DFT results

Mg2Cd2ZnHg3Te8 (Cm) / r2SCAN / mean distance from Hg to its 4 nearest neighbours: 2.846 Å / mean distance from Zn to its 4 nearest neighbours: 2.678 Å
ordered Cd0.625Hg0.375S0.125Se0.125Te0.75 (P1, no. 1) / r2SCAN / mean distance from Hg to its 4 nearest neighbours: 2.807 Å
ordered Cd0.5Zn0.25Hg0.25Se (Pc, no. 7) / PBE / mean distance from Hg to its 4 nearest neighbours: 2.694 Å / mean distance from Zn to its 4 nearest neighbours: 2.514 Å
Cu4ZnHgSi2Se8 (C2) / PBE / mean distance from Hg to its 4 nearest neighbours: 2.669 Å / mean distance from Zn to its 4 nearest neighbours: 2.504 Å
Mg2Hg2SeTe3 (Pm) / PBEsol / mean distance from Hg to its 4 nearest neighbours: 2.776 Å
Mg2Cd3HgTe6 (C2) / r2SCAN / mean distance from Hg to its 4 nearest neighbours: 2.850 Å / mean distance from Cd to its 4 nearest neighbours: 2.840 Å
Cd6ZnHg3Se2Te8 (C2) / r2SCAN / mean distance from Hg to its 4 nearest neighbours: 2.840 Å / mean distance from Zn to its 4 nearest neighbours: 2.661 Å